Simulation summary

Crystal; Symmetry; Method; Energy relative to the composition-weighted average of CdHgZn2S4 and CdHgBe2S4 in their P3m1 forms [meV atom⁻¹]
Cd3Hg3Be5ZnS12; P31m; PBE; 0.181